Simulation summary

* (010) NbSbF10 surface (P-1), F-terminated, with F and F beneath, from the bulk band edges: r2SCAN+rVV10 electron affinity 5.45 eV
* (001) BaBi2Se4 surface (Cmcm), BaSe-terminated, with Se beneath, from the bulk band edges: HSE06 electron affinity 3.74 eV
* (021) Ba4In2O7 surface (Cmcm), terminated by a half-occupied layer of In, with Ba beneath, from the bulk band edges: r2SCAN+rVV10 electron affinity 1.34 eV
* (110) ordered Cd0.5Zn0.5GeAs2 surface (I-4), CdGeAs2-terminated, with As beneath, from the bulk band edges: HSE06 electron affinity 4.46 eV
* (100) half-Heusler TbNiSb surface, terminated by a half-occupied layer of Ni, with TbSb beneath, from the bulk band edges: HSE06 (remark: 4f levels left out) electron affinity 3.30 eV
* (110) spinel Mg2GeO4 surface, terminated by a half-occupied layer of MgO2, with MgGeO2 beneath, from the bulk band edges: r2SCAN electron affinity 3.78 eV
* (110) C12H8N4S4Zn surface (C2/c), H-terminated, with S (out of CS), S, C (out of CS), S and C beneath, from the bulk band edges: HSE06 electron affinity 2.46 eV
* (110) Rb2KFeF6 surface (Fm-3m), terminated by 2 F, with Rb2KFeF2 beneath, from the bulk band edges: r2SCAN+U electron affinity 3.24 eV
* Mg2C3 (C2/m), (001) surface, ending in Mg over C, from the bulk band edges: r2SCAN electron affinity 1.10 eV
* (110) Ti3Sn7O20 surface (Cmmm), terminated by 5 O, with TiSn4 beneath, from the bulk band edges: r2SCAN electron affinity 5.80 eV
* meyerhofferite (CaB3O3(OH)5·H2O), (212) slab, H-terminated, with OH (out of BO3H3), CaOH2 (out of CaBO3H2), a half-occupied layer of O, H, a half-occupied layer of O, BO2 (out of CaBO3H2), BO, BO3H3, 2 H, BO2H2 (out of BO3H3), BO, CaBO3H2, 2 O and H beneath, from the bulk band edges: r2SCAN+rVV10 electron affinity 0.00 eV
* (100) Tb3InS6 surface (Pnnm), S-terminated, with a half-occupied layer of Tb, TbS and 2 S beneath, from the bulk band edges: HSE06 (remark: 4f levels left out) electron affinity 4.39 eV
* PdSi3P4 (I-42m), (110) surface, ending in PdSiP2 over Si2P2, from the bulk band edges: HSE06 electron affinity 4.98 eV
* Tm2O3 (Ia-3), (110) surface, ending in Tm over 3 O, from the bulk band edges: HSE06 (remark: 4f levels left out) electron affinity 0.31 eV
* (103) ordered BeSe0.5S0.5 surface (I-42d), terminated by a half-occupied layer of Be, with Se beneath, from the bulk band edges: HSE06 electron affinity 3.12 eV
* (10-11) In2BP3O12 surface (P6_3/m), terminated by a half-occupied layer of O, with P beneath, from the bulk band edges: HSE06 electron affinity 3.14 eV